Calculated properties

bixbyite indium(III) oxide, Ru replacing In, In sublattice position coordinated by 6 O atoms, mean separation 2.18 Å, total spin magnetization 2 μB (charge state +1), 1 μB (charge state 0) / HISS (remark: such values missed their lab check) / relaxation energy in charge state +1, from the equilibrium geometry of charge state 0 0.85 eV / dimensionless Huang–Rhys coupling constant S for the defect relaxing in charge state +1 from its charge 0 geometry 15 / effective vibrational energy ħΩ of the charge +1 state along the +1/0 configuration coordinate 51 meV / relaxation energy in charge state 0, from the equilibrium geometry of charge state +1 0.86 eV / dimensionless Huang–Rhys coupling constant S for the defect relaxing in charge state 0 from its charge +1 geometry 16 / effective vibrational energy ħΩ of the charge 0 state along the +1/0 configuration coordinate 48 meV
bare anatase TiO2(101), surface O atom (bonded to 2 Ti, and to Ga of the adsorbate; level with the adsorbate-free surface's top heavy atom) beside intact adsorbed GaEt3, coverage 0.86 per nm² / r²SCAN on r²SCAN+rVV10 geometries / ground-state Bader charge of O -1.14 e / net Bader charge of the core-ionized oxygen atom, core-hole charge included -0.74 e
polar orthorhombic hafnia (space group Pca2₁, no. 29), C replacing O paired with C replacing O, charge +4, at a 4-fold site of O, C1 symmetry, atom: one of the defect's two C, with 1 C, 2 O and 3 Hf as neighbours / r²SCAN / single-atom spring constant k_max along the stiffest direction with all other atoms clamped 64.9 eV/Å² / intermediate principal value of the onsite force-constant tensor Φ_ii (all other atoms clamped) 40.4 eV/Å² / on-site force constant along the softest direction (all other atoms fixed) 21.1 eV/Å²
diamond cubic Si (space group Fd-3m), B on Si's site next to interstitial Mn, net spin 5 μB at charge +1 and 4 μB at charge 0 / HSE06 (remark: such energies were too low in their lab check) / classical (Franck-Condon) emission energy for radiative electron capture at charge +1 0.29 eV / vertical defect-to-conduction-band transition energy, initial charge 0 0.45 eV / vertical emission energy for recombination of a valence band hole with the defect in charge state 0 0.69 eV / E_abs for hole photoemission to the valence band from q = +1 (vertical) 0.85 eV
reactant complex of the gas-phase abstraction Rh(acac)(cod) + CH3 → Rh(cyclo[CH2CH2CHCHCH2CHCHCH])(acac) + CH4, doublet; acac: acetylacetonate, cod: 1,5-cyclooctadiene / PW6B95-D3(BJ)//ωB97X-D3(BJ) (remark: not checked against measurements) / ΔH_298 with respect to the isolated reactants -37.7 kJ/mol
cubic RuAl (ruthenium aluminide) (space group Pm-3m, no. 221), anti-site disordering, long-range order 0.75, with 1 for full order and 0 for random, initialized ferromagnetically, frozen ions, averaged over crystal directions / LDA + Kubo-Greenwood on PBEsol geometries (remark: not checked against measurements) / spin-up residual resistivity (spin parallel to the initial moments) 320 micro-ohm cm / spin-down residual resistivity (spin antiparallel to the initial moments) 320 micro-ohm cm
MgO (magnesia), N replacing O, charge +4, Cs symmetry, local vibrational mode: the 2nd highest of 4, an asymmetric O-N-O stretch / RPBE at r²SCAN's lattice (remark: its lab check passed, but had no case like this) / harmonic frequency 807 cm⁻¹
tetragonal N₂TaTi (space group I4₁/amd, no. 141), vacancy-mediated migration of Bi, atomically ordered alloy, impurity substituting for nitrogen and paired with a vacant nitrogen site / r²SCAN (remark: not checked against measurements; activation energies built on it missed their lab check) / energy barrier for migration parallel to [010] 2.85 eV / upper bound on the migration barrier for three-dimensional diffusion 2.88 eV / maximum saddle-point energy of the dopant-moving jumps, with the lowest dopant–vacancy pair as zero 1.37 eV
amorphous oxide with a metal composition of In:Ga:Zn = 3:1:1, O atom (bonded to 3 In and 1 Zn; 3.63 Å from the defect) at an O vacancy holding one H (charge -1; as H on metal; the missing O was bonded to 2 In and 2 Zn; nearest metals Zn at 1.8 Å, Zn at 1.9 Å, In at 2.1 Å, In at 2.6 Å and Zn at 3.7 Å) / r²SCAN (remark: not checked against measurements; a learned potential made the glass; it may ionize in a larger cell; metals trap two of the electrons, and in HSE06 such forms are almost never as stable as charge +1; without the cell's charged background, about 0.2 eV higher per unit of positive charge; with the core hole its sign may differ) / ΔE_B(O 1s, initial state) with respect to the pristine-film O average 0.45 eV / initial-state ΔBE(O 1s) vs. the same atom without the defect 0.07 eV
Al4Sb3As (space group P-43m), H on Sb's site, an ordered alloy, in the growth that favours it most, with chemical potentials relative to the elements of -0.71 eV for H and -0.48 eV for Sb / r²SCAN+rVV10 with HSE06 band edges (remark: not checked against measurements) / formation energy E_f of the defect with charge +2 for a Fermi level at the top of the valence band 2.41 eV / formation energy E_f of the defect with charge +1 for a Fermi level at the top of the valence band 2.88 eV / formation energy E_f of the defect with charge 0 for a Fermi level at the top of the valence band 3.04 eV / formation energy E_f of the defect with charge -1 for a Fermi level at the top of the valence band 4.28 eV / formation energy E_f of the defect with charge -2 for a Fermi level at the top of the valence band 5.53 eV / defect formation energy E^f for a mid-gap Fermi level 3.04 eV
H₂/Ir(211) with 2.2 EtCp nm⁻² preadsorbed, slab area 1.82 × 10⁻¹⁴ cm² per cell / optB88-vdW//rev-vdW-DF2 (remark: the same calculation in rev-vdW-DF2 missed its lab check on clean surfaces) / adsorbate binding energy (negative = attractive) -0.09 eV
CH₃CCHC(CH₃)O_ads → CH₃CCHCCH₃_ads + O_ads on aluminum-terminated NiAl(100) / RPBE//rev-vdW-DF2 (remark: a lower path, on which other bonds change too, may exist) / activation energy (E_a) relative to the adsorbed reactant state 0.51 eV
conversion of adsorbed CH₃CH(CH₃)OH to adsorbed CH₃CH(CH₃)O plus adsorbed hydrogen on Ru(0001) covered beforehand by 1.3 DMBD per nm², 1.59 nm² cell, dmbd: 2,3-dimethylbutadiene / rev-vdW-DF2 (remark: this method missed its lab check on clean surfaces' barriers) / activation energy (E_a) relative to the adsorbed reactant state 0.56 eV
elementary step MoOCl₄* → MoCl₄* + O* on NH-covered Mo(321) with 10.8 preadsorbed NH per nm², slab area 1.11 × 10⁻¹⁴ cm² per cell / r²SCAN+rVV10//rev-vdW-DF2 (remark: the same calculation in rev-vdW-DF2 missed its lab check on clean surfaces' barriers; the layer rearranges into a higher form than its reference, and a lower one may exist; only an estimate, as no saddle converged) / transition-state energy referenced to the vapour-phase reactant -3.95 eV
NH2 adsorbed on GaN(10-10), with one NH2 on each top Ga and one H on each top N, intact molecule, surface coverage 1.01 nm^-2 / HSE06-D3//r²SCAN+rVV10 (remark: not checked against measurements) / electronic adsorption energy ΔE_ads, exothermic negative -0.37 eV
gas-phase dissociative ionization e⁻ + CrO2(OiPr)2 → CrO2(OiPr) + OiPr⁺ (rearranged) + 2 e⁻ / B2GP-PLYP-D3(BJ)//ωB97X-D3(BJ) (remark: not checked against measurements; the double hybrid and the other functionals disagree; spin-contaminated) / thermodynamic threshold (T = 0 K) 11.58 eV
amorphous oxide with a metal composition of In:Ga:Zn = 2:1:1, In atom (bonded to 6 O; 3.39 Å from the defect) at interstitial H (charge +1; as a hydroxyl; nearest metals Ga at 2.3 Å, In at 2.6 Å, In at 2.8 Å, Ga at 3.1 Å and In at 3.2 Å) / LAK on r²SCAN geometries (remark: such values missed their lab check, which had only other elements; a learned potential made the glass; includes a lasting rearrangement of the glass) / QCC C_Q for In-115 -247 MHz
pristine rhodium (111) substrate, C atom (in C3NiO3; bonded to O and Ni) of the adsorbed product of the step Ni(CO)4 → Ni(CO)3* + CO*, adsorbed at a surface density of 1.01 × 10¹⁴ per cm² / r²SCAN on r²SCAN+rVV10 geometries (remark: the product may have lower forms) / ground-state Bader charge of C 1.04 e / net Bader charge of the core-ionized carbon atom, core-hole charge included 0.42 e / number of electrons gained by the adsorbate on core-hole formation from Bader analysis, which overestimates the charge transfer 0.95
hydroxylated α-cristobalite SiO₂(101) (single silanols, 4.9 OH/nm²), band of the antisymmetric Ga-O stretch of OH bonded to Ga (one mode per cell) at the reacting site before the step Ga-O-H* + HfCl4 → Ga-O-HfCl3* + HCl (earlier: GaMe3 binds at O-H and loses Me as CH4, then H2O replaces the grafted group's Me with OH, releasing CH4 (twice)), computational cell 1.6 nm² in area / r²SCAN+rVV10 / average bond length for the stretching mode 1.806 angstrom / longitudinal interatomic force constant (Cartesian IFC) of the bond 18.2 eV/Å²
antipolar orthorhombic (Pbca) Hf₀.₅Zr₀.₅O₂ doped with 6.25 cat.% Er, charge-compensated by oxygen vacancies on 1.56% of the O sites, film constrained in plane to the (001) net of the polar phase, biaxially strained by -2%, own lowest-energy orientation, alloy modeled by one Hf₁₅Zr₁₅Er₂O₆₃ SQS / r²SCAN+rVV10 / volume per cation site 33.59 Å³ / mean of the two in-plane normal stresses (positive in tension) -0.1 GPa
single Bi adatom on monolayer MoSe₂, unreacted with the surface / r²SCAN+rVV10 (remark: this method missed its lab check) / −E_ads, relative to the free atom (positive for stable adsorption) 0.33 eV
Zr impurity at the coincidence interface of (110)-oriented Mo and (0001)-oriented Ru, Mo-site substitution (most open site), one solute atom every 1.05 nm², 15:16 lattice match of surface cells, rotated 24.7°, Ru under 3% and 0.9% strain / r²SCAN (remark: not checked against measurements; an idealized interface, with no sites tried inside the Ru) / segregation energy relative to a substitutional site in bulk Mo (negative = favorable segregation) -0.38 eV
amorphous ternary oxide containing gallium and zinc in a mole ratio of 1 to 2, O atom (bonded to 1 Ga and 3 Zn; 2.94 Å from the defect) at an O vacancy holding one H (charge +1; as H on metal; the missing O was bonded to 1 Ga and 3 Zn; nearest metals Zn at 1.7 Å, Zn at 2.3 Å, Zn at 2.5 Å, Zn at 2.6 Å and Ga at 3.3 Å) / r²SCAN (remark: such values missed their lab check; a learned potential made the glass; includes a lasting rearrangement of the glass) / C_Q(¹⁷O) -0.78 MHz / asymmetry parameter η of the electric field gradient tensor 0.10
tetragonal STO (space group I4/mcm, no. 140), Co replacing Ti, charge +1, spin 1, about C1 symmetry, nucleus: O with 1 Co at 1.76 Å, 1 Ti at 2.25 Å and 4 Sr at 2.68 to 2.81 Å, 1.76 Å from the atom with the most spin / r²SCAN on HSE06 geometries (remark: a lower, rearranged state exists; some of the distortion may be the host's own; in a test radical the isotropic part was over 25% off the all-electron value) / isotropic ¹⁷O HFCC -18.4 MHz / ¹⁷O anisotropic hfi parameter (A∥ − a)/2 13.5 MHz